Calculated properties

compound; symmetry; case; functional; remark; result
amorphous oxide with a metal composition of In:Ga:Zn = 3:2:1; -; O atom (neighbours Ga at 1.81 Å (which has 4 O), In at 2.10 Å (5 O), In at 2.18 Å (5 O), In at 2.61 Å (6 O)), melt-quench model no. 1, without defects, 1 eV smearing, energy calibration from the experimental ZnO peak position; r2SCAN with half a core hole; "not checked against measurements; a learned potential made the glass"; "peak cross-section of the O K-edge absorption (1st of 4 peaks) 1.12 Mb; peak cross-section of the O K-edge absorption (2nd of 4 peaks) 0.89 Mb; peak cross-section of the O K-edge absorption (3rd of 4 peaks) 0.74 Mb; peak cross-section of the O K-edge absorption (4th of 4 peaks) 0.61 Mb"
silanol-terminated SiO2 (α-cristobalite, (101) face) with 4.9 single ≡Si–OH sites per nm²; -; "Si atom (in C10H28GeO2SbSi2; bonded to 3 C and Sb; one of 2 alike) of the adsorbed product of the step O-Ge(OEt)3* + Sb(SiMe3)3 → O-Ge(OEt)2(Sb(SiMe3)2)* + SiMe3(OEt) (earlier: Ge(OEt)4 binds at O-H and loses OEt as EtOH), θ = 0.61 nm⁻²"; PBEsol ΔSCF on r2SCAN+rVV10 geometries; "its lab check passed, but had no case like this; the product may have lower forms; less sure, as electrons probably drifted into a level that the hole pulls down"; "core-level Si 2p3/2 binding energy (from the vacuum level of the adsorbate-free surface, calibrated to one measured line) 105.89 eV; core-level Si 2p3/2 binding-energy shift (relative to the substrate's own line) -2.51 eV"
gaseous BMe(OtBu); -; name: (tert-butoxo)(methyl)boron; binary-encounter-Bethe (BEB) theory on G0W0 levels//ωB97X-D3(BJ); this method missed its lab check; peak total electron-impact ionization cross section 18.4 Å²
aqueous conversion of [Pb(C2H7NO)(OH)(H2O)]⁺ (seesaw, singlet, ligand bound by 1 alcohol OH and 1 amine N, protonated at coordinated alcohol O) to [Pb(C2H6NO)(H2O)2]⁺ (seesaw, singlet, ligand bound by 1 alcohol O and 1 amine N); -; "balanced by liquid water; ligand, in any protonation state: ethanolamine"; ωB97M-V/SMD//B3LYP-D4 with 12 explicit outer waters and a learned potential's vibrations; "not checked against measurements; unsure by about 10 kJ/mol"; standard Gibbs energy change at 25 °C 20.0 kJ/mol
ligand-exchange pathway from HfHF3 + AlH3 to HfH2F2 + AlH2F in the gas phase; -; -; collision-limit rate theory on r2SCAN-D4//ωB97X-D3(BJ); "not checked against measurements; no saddle was found, and the real rate may be far lower; the pair may be trapped as a complex"; "log10 of an upper bound on the rate constant in cm³ molecule⁻¹ s⁻¹ (100 °C, high-pressure limit) -15.3; log10 of an upper bound on the rate constant in cm³ molecule⁻¹ s⁻¹ (200 °C, high-pressure limit) -13.8; log10 of an upper bound on the rate constant in cm³ molecule⁻¹ s⁻¹ (300 °C, high-pressure limit) -12.9; log10 of an upper bound on the rate constant in cm³ molecule⁻¹ s⁻¹ (400 °C, high-pressure limit) -12.2"
wurtzite zinc oxide; P63mc; Re_Zn defect, μ_tot(q = +3) = 2 μB, μ_tot(q = +2) = 3 μB; DD-r2SCAN; "from an extrapolated curve; such values missed their lab check"; "relaxation energy (charge +2, from the geometry of charge +3) 1.48 eV; Huang Rhys factor (charge +2, from the geometry of charge +3) 49"
monoclinic HfO2; P21/c; Sc on Hf's site next to a vacancy of O, on the O site with 4 Hf neighbours at a mean 2.20 Å, net spin 1 μB at charge 0 and 0 μB at charge -1, in a metastable form at charge 0; DD-r2SCAN; "the host also self-traps holes; such values missed their lab check"; emission width at 0 K (hole capture at charge -1) 0.49 eV
amorphous oxide with a metal composition of In:Ga:Zn = 4:1:1; -; "O atom (bonded to 4 In; 3.96 Å from the defect) at interstitial H (charge -1; as a hydroxyl; nearest metals Zn at 2.4 Å, In at 2.5 Å, Zn at 2.7 Å, In at 2.8 Å and In at 3.0 Å)"; DFT (r2SCAN); "not checked against measurements; a learned potential made the glass; it may ionize in a larger cell; metals trap two of the electrons, and in HSE06 such forms are almost never as stable as charge +1; without the cell's charged background, about 0.2 eV higher per unit of positive charge; with the core hole its sign may differ"; "initial-state O 1s binding-energy shift (relative to its element's mean in the defect-free film) 0.49 eV; initial-state O 1s binding-energy shift (relative to the same atom without the defect) 0.04 eV"
Ga substituting for Si near the SiO2/GaN interfaces on both polar faces; -; interface 1, GaN (0001) (Ga face)/amorphous SiO2, d = 3.5 Å into the SiO2, site bonded to 4 O atoms; hybrid DFT (HSE06); "one site in one model; this method missed its lab check"; "vertical level above valence band of GaN (charge 0 to -1) 2.04 eV; relaxation energy after the vertical transition (charge 0 to -1) 1.51 eV; mass-weighted displacement ΔQ between the charge states (0/-1) 3.2 amu^½ Å"
clean Ir(111) single-crystal surface; -; ordered monolayer of the thiol C11H25NS (R-SH → RS* + ½ H2, R = 11-aminoundecyl), grafting density 3.93 molecules/nm², 1 per simulation cell; rev-vdW-DF2; this kind of calculation missed its lab check; monolayer thickness (from the uncoated surface's top atom to the molecules', not counting H) 12.2 Å
amorphous InGaO_x (In/Ga = 1/1); -; "O atom (bonded to 2 In and 1 Ga; 3.03 Å from the defect) at an O vacancy holding one H (charge +1; as H on metal; the missing O was bonded to 2 In and 2 Ga; nearest metals Ga at 2.1 Å, In at 2.2 Å, Ga at 2.4 Å, In at 2.9 Å and In at 3.4 Å)"; LAK on r2SCAN geometries; "such values missed their lab check; a learned potential made the glass; the structure isn't a minimum in HSE06"; quadrupole coupling C_Q of ¹⁷O 5.97 MHz
Zn_2/1T-PtSe2 (monolayer); -; unreacted with the surface; rev-vdW-DF2; the same calculation in r2SCAN+rVV10 missed its lab check; energy of the heaped or upright form less the flat-lying form 0.21 eV
monoclinic zirconia; P21/c; C_i defect, total magnetic moment 1 μB for q = +3 and 0 μB for q = +2, metastable configuration at q = +3; HSE06 + one-dimensional multiphonon theory; "one charge is never the lowest (negative U); the host also self-traps holes; the repulsion is overstated; such values missed their lab check badly, and real capture can be far faster"; "direct multiphonon capture cross-section at 300 K (hole capture at charge +2) 3.7e-19 cm²; direct multiphonon capture cross-section at 150 K (hole capture at charge +2) 1.7e-20 cm²; direct multiphonon capture cross-section at 450 K (hole capture at charge +2) 1.5e-18 cm²; direct multiphonon capture coefficient at 300 K (hole capture at charge +2) 2.4e-12 cm³/s; activation energy of the capture cross-section near 300 K (hole capture at charge +2) 0.10 eV"
amorphous GaZnO_x (Ga/Zn = 5/1); -; "O atom (of a hydroxyl; neighbours Ga at 1.83 Å (which has 4 O), Ga at 2.06 Å (5 O); H at 0.973 Å; 0.97 Å from the defect) at interstitial H (charge +1; as a hydroxyl; nearest metals Ga at 2.4 Å, Zn at 2.6 Å, Ga at 2.6 Å, Zn at 3.1 Å and Ga at 3.1 Å)"; LAK ΔSCF on r2SCAN geometries; "a learned potential made the glass; includes a lasting rearrangement of the glass; without the cell's charged background, about 0.2 eV higher per unit of positive charge"; core-level O 1s binding-energy shift (relative to its element's mean in the defect-free film) 1.56 eV
NH2 on α-Al2O3(0001) after chlorination, with terminal Cl at 5.1/nm² and bridging OH at 5.1/nm²; -; coverage 0.73 per nm², reacted: NH3 (with H from the surface, unbound); rev-vdW-DF2//r2SCAN+rVV10; "not checked against measurements; other products may be lower"; reactive adsorption energy from the gas (negative if exothermic) -1.72 eV
aqueous cleavage of the Si-Ge bond of Si(OH)-Ge at a corner of a ten-atom cage cut from silicon and capped with H, as on a (111) face, with Si elsewhere (a cluster model of SiGe) by F⁻; -; 3 additional explicit H₂O, etchant at 1 mol L⁻¹, associative reaction path; LC-ωPBE-D3(BJ)/SMD//B3LYP-D4; "this method missed its lab check; ωB97M-V's barriers for Ge and SiGe are far above those from measured etch rates"; "Gibbs energy barrier at 25 °C (largest rise from the reactants or any minimum reached first) 80.0 kJ/mol; log10 of the Eyring rate per bond in s⁻¹ (25 °C, 1 mol/L of etchant) -1.2"
the reaction Al(acac)(CH3)2* → Al(CH3)2* + acac* on Mo(321); -; acac: acetylacetonate; rev-vdW-DF2; this method missed its lab check; "activation barrier from the adsorbed reactant 0.04 eV; energy of the transition state relative to the gas-phase reactant -3.54 eV"
ZnInGaO4; R3m; F on O's site, ordered model, (1 Ga + 3 Zn)-coordinated O site, charge +1, no free-carrier scattering, 1e20 defects/cm³, 300 K, relaxation-time approximation; HSE06 (partly with r2SCAN force constants) + T-matrix and Boltzmann transport; "the same calculation in r2SCAN missed its lab check on dopants that give free carriers; the defect's scattering is probably a little low; the real, disordered material conducts heat much less well"; phonon mean free path (below which 50% of the heat is carried) 180 nm
polar orthorhombic Hf0.5Zr0.5O2 (No. 29) with 1.56% of the anions replaced by C and 1.56% of the O sites vacant to balance charge; -; zero pressure, single Hf16Zr16CO62 SQS realization, uniform (no nucleation or domain walls) switching via Pbcm with through-plane O displacement past the cations; HSE06 on r2SCAN+rVV10 geometries; -; theoretical band gap (at the transition state) 2.7 eV
β-gallium oxide; C2/m; V_Ga-Hf_Ga pair, at Ga sites with 4 O neighbors (average 1.84 Å) and 4 O neighbors (average 1.84 Å), spin moment 2 μB in the 0 charge state and 1 μB in the -1 charge state; DD-r2SCAN; "it has rearranged away from the named sites; one charge is never the lowest (negative U); the host also self-traps holes; such values missed their lab check"; emission width at 0 K (hole capture at charge -1) 0.58 eV
CoSi2; Fm-3m; Ir on Si's site; PBEsol on r2SCAN geometries; not checked against measurements; solution energy (against bulk Ir and bulk Si) 1.01 eV
adsorbed RuH2(PF3)4 on the Al-terminated (100) surface of RuAl at a preadsorbed Al coverage of 14.9 atoms nm⁻²; -; simulation cell of 1.61 nm² in the surface plane; optB88-vdW//rev-vdW-DF2; "the same calculation in rev-vdW-DF2 missed its lab check on clean surfaces; the layer is metastable"; adsorption energy (negative if bound) -0.84 eV
bare Co(0001); -; ordered monolayer of the alcohol C12H26O (R-OH → RO* + ½ H2, R = dodecyl); r2SCAN+rVV10 on rev-vdW-DF2 geometries; "not checked against measurements; a small difference, which magnifies errors"; "reaction energy per added molecule (on going from 3.81 to 4.76 per nm², negative if favourable) -2.5 eV; reaction energy per added molecule (on going from 4.76 to 5.44 per nm², negative if favourable) -0.3 eV"
SiH2CH3* on NbSi2(10-12) (Si-terminated) with 16.9 Nb per nm² pre-adsorbed; -; simulation cell of 1.53 nm² in the surface plane; rev-vdW-DF2; "the surface itself rearranges; the layer rearranges into a lower form than its reference; an adsorbed state may be short-lived; the layer is metastable"; "shortest bond from adsorbate C to surface Nb 2.69 Å; shortest bond from adsorbate H to surface Nb 1.97 Å; shortest bond from adsorbate Si to surface Nb 2.56 Å; longest C-H bond length within the adsorbate 1.13 Å; C-Si bond length within the adsorbate 1.94 Å; longest Si-H bond length within the adsorbate 1.75 Å"
ordered Hf0.5Zr0.5O2; Pc; Ti_Hf-La_Hf pair, alloy with ordered site occupancies, energetically preferred defect structure taken separately for each charge; DD-r2SCAN; "the pair may not be bound; not checked against measurements"; "relaxation volume (charge -3, Fermi level at the valence band top) 19.5 Å³; relaxation volume (charge -3, Fermi level at the conduction band bottom) 13.0 Å³"
4H-silicon carbide; P63mc; Nb_Si defect, 4H polytype, charge -1, spin 1, on the quasi-cubic site of Si, about C3v symmetry, nucleus: C with 4 Si at 1.88 Å, 4.24 Å from the atom with the most spin, mean of 6 alike; r2SCAN on HSE06 geometries; -; net spin on the atom (in its Voronoi cell) 0.009 electrons
the aqueous cleavage of the Sc-N bond of ScCl2(H2O)-NHSc(OH)2(H2O) (a cluster model of ScN) by HCl; -; 3 further explicit waters, etchant at 1 mol/L, its parts already together, a path on which the metal first binds the new group; ωB97M-V/SMD//B3LYP-D4; "this method missed its lab check; includes the metal's uptake of water; the metal may hold too few waters; forms with a further bridge, which can be much lower, were left out"; "electronic energy of the reactant complex relative to the separated reactants -207.4 kJ/mol; electronic energy of the first transition state relative to the separated reactants (Sc-Cl forms) -182.0 kJ/mol; electronic energy of the intermediate relative to the separated reactants (with the bond whole and a new group other than water on the metal) -217.9 kJ/mol; electronic energy of the second transition state relative to the separated reactants (Sc-N breaks and H transfer) -139.6 kJ/mol; electronic energy of the product complex relative to the separated reactants -250.6 kJ/mol"
cubic scandium oxide; -; Zr_Sc-F_O pair, charge 0, on the Sc site with 6 O at 2.08 to 2.16 Å, atom: O with 3 Sc at 2.13 to 2.17 Å, 1 Zr at 2.15 Å and 1 F at 2.76 Å, 2.2 Å from the defect; r2SCAN ΔSCF; such values missed their lab check; "core-level O 1s binding-energy shift (relative to the perfect crystal) 0.34 eV; initial-state part of the O 1s shift (relative to the perfect crystal) 0.37 eV; final-state (screening) part of the O 1s shift (relative to the perfect crystal) -0.03 eV"
amorphous oxide with a metal composition of In:Ga:Zn = 5:1:3; -; "Zn atom (bonded to 4 O; 2.48 Å from the defect) at interstitial H (charge -1; as H on metal; nearest metals Zn at 1.7 Å, In at 1.9 Å, Zn at 2.5 Å, Ga at 2.9 Å and In at 3.2 Å)"; DFT (r2SCAN); "not checked against measurements; a learned potential made the glass; usually not the lowest form at this charge; without the cell's charged background, about 0.2 eV higher per unit of positive charge; with the core hole its sign may differ"; "initial-state Zn 1s binding-energy shift (relative to its element's mean in the defect-free film) 0.26 eV; initial-state Zn 1s binding-energy shift (relative to the same atom without the defect) -0.12 eV"
osmium; P63/mmc; Ca diffusing by the vacancy mechanism, replacing osmium, with an osmium-site vacancy as its partner; optB86b-vdW on r2SCAN geometries; the same calculation in r2SCAN missed its lab check on differences between solutes; "activation energy of diffusion with equilibrium vacancies 5.45 eV; activation energy of diffusion at a fixed vacancy concentration 2.15 eV"
carbon; Fd-3m; Se_C defect, total magnetic moment 0 μB for q = 0 and 1 μB for q = -1, metastable configuration at q = 0; HISS; such values missed their lab check; emission width at 0 K (hole capture at charge -1) 0.45 eV
GaN (wurtzite), Zn content 12.5% and Ge content 12.5% of cation sites; -; zero pressure, single Ga36Zn6Ge6N48 SQS realization, uniform (no nucleation or domain walls) switching through the layered hexagonal structure; DFT-PBEsol; not checked against measurements; "switching barrier 426.5 meV per formula unit; energy of the reversed state relative to the start, with the dopants left in place -0.5 meV per formula unit; spontaneous polarization (half the charge switched along c) 133.9 μC/cm²"